{"formula": "GaIrMgSr", "sg": "No. 160", "case": "lattice parameters set to SrMgNiGa values", "xc": "HSE12", "density of states within about 0.2 eV of the Fermi energy [states/eV per atom]": 0.474}
{"formula": "LaCd2", "sg": "P6/mmm", "xc": "r²SCAN", "density of states within about 0.2 eV of the Fermi energy [states/eV per atom]": 0.727, "Fermi velocity averaged over the Fermi surface [10⁵ m/s]": 5.138, "Drude plasma energy ħω_p averaged over directions [eV]": 4.521, "ab-plane unscreened plasma frequency [eV]": 3.782, "intraband plasma energy for polarisation parallel to the c axis [eV]": 5.720, "ρ_0λ averaged over transport directions [10⁻¹⁶ Ω m²]": 13.19}
{"formula": "ZnPdPtZr", "sg": "No. 44", "case": "lattice parameters set to ZrPtNiZn values", "xc": "GGA-PBEsol", "density of states within about 0.2 eV of the Fermi energy [states/eV per atom]": 0.565, "Fermi velocity averaged over the Fermi surface [10⁵ m/s]": 4.730}
{"formula": "RuB", "sg": "I41md", "xc": "BEEF-vdW", "density of states within about 0.2 eV of the Fermi energy [states/eV per atom]": 0.671, "Fermi velocity averaged over the Fermi surface [10⁵ m/s]": 3.011, "Drude plasma energy ħω_p averaged over directions [eV]": 4.473, "ab-plane unscreened plasma frequency [eV]": 4.891, "intraband plasma energy for polarisation parallel to the c axis [eV]": 3.491, "ρ_0λ averaged over transport directions [10⁻¹⁶ Ω m²]": 10.10}
{"formula": "Ag5In", "sg": "R32", "xc": "r²SCAN+D3(BJ)", "density of states within about 0.2 eV of the Fermi energy [states/eV per atom]": 0.265}
{"formula": "IrGa2", "sg": "P-62m", "xc": "HSE", "density of states within about 0.2 eV of the Fermi energy [states/eV per atom]": 0.193}
{"formula": "Ta3HfCN3", "sg": "No. 221", "case": "lattice parameters set to HfZr3CN3 values", "xc": "HSEsol", "density of states within about 0.2 eV of the Fermi energy [states/eV per atom]": 0.365}
{"formula": "Nb4V", "sg": "No. 12", "xc": "r²SCAN+SOC", "density of states within about 0.2 eV of the Fermi energy [states/eV per atom]": 1.490}
{"formula": "Co2La2GeSi", "sg": "No. 99", "xc": "GGA-PBEsol", "density of states within about 0.2 eV of the Fermi energy [states/eV per atom]": 0.545, "DOS spin polarization near E_F [%]": 33.96, "arithmetic mean of the Voigt and Reuss shear moduli [GPa]": 34.32, "VRH-averaged elastic modulus E [GPa]": 87.45, "elastic stiffness coefficient c11 [GPa]": 147.5, "elastic stiffness coefficient c12 [GPa]": 41.79}
{"formula": "Al3Cu2NiY3", "sg": "No. 189", "xc": "vdW-DF-cx", "density of states within about 0.2 eV of the Fermi energy [states/eV per atom]": 0.792}
{"formula": "AlZn3Sc4", "sg": "No. 166", "xc": "revTPSS", "density of states within about 0.2 eV of the Fermi energy [states/eV per atom]": 0.778}
{"formula": "AgPdSn2", "sg": "P4/mmm", "xc": "SCAN+rVV10", "density of states within about 0.2 eV of the Fermi energy [states/eV per atom]": 0.369, "Fermi velocity averaged over the Fermi surface [10⁵ m/s]": 8.051}
{"formula": "Ni3AuSn2", "sg": "P6/mmm", "case": "on the lattice of Ni3InSn2", "xc": "GGA-PBEsol", "density of states within about 0.2 eV of the Fermi energy [states/eV per atom]": 0.605, "highest spin moment of any atom [μB]": 0.000, "Drude plasma energy ħω_p averaged over directions [eV]": 4.531, "ab-plane unscreened plasma frequency [eV]": 3.517, "intraband plasma energy for polarisation parallel to the c axis [eV]": 6.070, "ρ_0λ averaged over transport directions [10⁻¹⁶ Ω m²]": 14.75}
{"formula": "BaCaAgAu2", "sg": "I-4m2", "xc": "r²SCAN", "density of states within about 0.2 eV of the Fermi energy [states/eV per atom]": 0.454, "Drude plasma energy ħω_p averaged over directions [eV]": 4.095, "ab-plane unscreened plasma frequency [eV]": 3.526, "intraband plasma energy for polarisation parallel to the c axis [eV]": 5.044, "ρ_0λ averaged over transport directions [10⁻¹⁶ Ω m²]": 20.39, "ρλ perpendicular to the c-axis [10⁻¹⁶ Ω m²]": 26.22}
{"formula": "Al2PtIr", "sg": "No. 123", "xc": "r²SCAN", "density of states within about 0.2 eV of the Fermi energy [states/eV per atom]": 0.194, "Fermi velocity averaged over the Fermi surface [10⁵ m/s]": 10.87}
{"formula": "CaZr2Ir2", "sg": "I4/mmm", "xc": "LAK", "density of states within about 0.2 eV of the Fermi energy [states/eV per atom]": 0.701}
{"formula": "CuInLa2Si2", "sg": "No. 187", "case": "lattice parameters set to La2AgCuSi2 values", "xc": "MS-PBEl", "density of states within about 0.2 eV of the Fermi energy [states/eV per atom]": 0.691}
{"formula": "FeMnNb4Ta4", "sg": "No. 65", "case": "+0.8% uniaxial deformation along [010]", "xc": "r²SCAN", "density of states within about 0.2 eV of the Fermi energy [states/eV per atom]": 0.678, "axial stress under uniaxial loading (tensile positive) [GPa]": 1.948}
{"formula": "V2MoCr", "sg": "F-43m", "xc": "r²SCAN", "density of states within about 0.2 eV of the Fermi energy [states/eV per atom]": 0.913, "Fermi velocity averaged over the Fermi surface [10⁵ m/s]": 4.768}
{"formula": "Pd2InCu3", "sg": "P4/mmm", "xc": "GGA-PBEsol", "density of states within about 0.2 eV of the Fermi energy [states/eV per atom]": 0.321, "elastic stiffness coefficient c11 [GPa]": 147.0, "elastic stiffness coefficient c12 [GPa]": 156.2, "elastic stiffness coefficient c13 [GPa]": 132.3, "elastic stiffness coefficient c33 [GPa]": 220.1, "elastic stiffness coefficient c44 [GPa]": 69.17}
{"formula": "TiRu2Nb", "sg": "No. 225", "xc": "GGA-PBEsol", "density of states within about 0.2 eV of the Fermi energy [states/eV per atom]": 1.015, "Fermi velocity averaged over the Fermi surface [10⁵ m/s]": 3.125, "Drude plasma energy ħω_p averaged over directions [eV]": 4.733, "ρ_0λ averaged over transport directions [10⁻¹⁶ Ω m²]": 9.397}
{"formula": "GaIr3", "sg": "No. 65", "xc": "LDA (VWN)", "density of states within about 0.2 eV of the Fermi energy [states/eV per atom]": 0.744, "Fermi velocity averaged over the Fermi surface [10⁵ m/s]": 4.804}
{"formula": "TiHfSSe3", "sg": "P3m1", "case": "at 1.5 GPa", "xc": "rVV10", "density of states within about 0.2 eV of the Fermi energy [states/eV per atom]": 0.184}
{"formula": "InGeSb", "sg": "No. 8", "xc": "optB88-vdW", "density of states within about 0.2 eV of the Fermi energy [states/eV per atom]": 0.542, "Fermi velocity averaged over the Fermi surface [10⁵ m/s]": 10.07}
{"formula": "Pd2Mo", "sg": "No. 139", "xc": "LDA", "density of states within about 0.2 eV of the Fermi energy [states/eV per atom]": 0.902, "Fermi velocity averaged over the Fermi surface [10⁵ m/s]": 1.958}
{"formula": "NiNb2", "sg": "No. 140", "case": "+1.6% equibiaxial strain in (100)", "xc": "LAK", "density of states within about 0.2 eV of the Fermi energy [states/eV per atom]": 1.037}
{"formula": "NiTaSi", "sg": "No. 189", "xc": "WC", "density of states within about 0.2 eV of the Fermi energy [states/eV per atom]": 0.748}
{"formula": "Y2Zn6Mg", "sg": "P-3m1", "xc": "r²SCAN+SOC", "density of states within about 0.2 eV of the Fermi energy [states/eV per atom]": 0.648}
{"formula": "BaCuInSn", "sg": "R3m", "case": "on the lattice of BaPdInSn", "xc": "HSE", "density of states within about 0.2 eV of the Fermi energy [states/eV per atom]": 0.400, "Fermi velocity averaged over the Fermi surface [10⁵ m/s]": 4.047}
{"formula": "Zr3Sb2", "sg": "No. 166", "xc": "GGA-PBEsol", "density of states within about 0.2 eV of the Fermi energy [states/eV per atom]": 0.897}
{"formula": "Sc4AsSb2Bi", "sg": "No. 10", "case": "-3.6% equibiaxial strain in (001)", "xc": "GGA-PBEsol", "density of states within about 0.2 eV of the Fermi energy [states/eV per atom]": 0.216, "strain energy per atom [meV per atom]": 20.65, "⟨σ_∥⟩ (tension positive) [GPa]": -3.973}
{"formula": "Al2In3N2As3", "sg": "No. 160", "case": "lattice parameters set to In3Al2N2P3 values", "xc": "TM", "density of states within about 0.2 eV of the Fermi energy [states/eV per atom]": 0.067}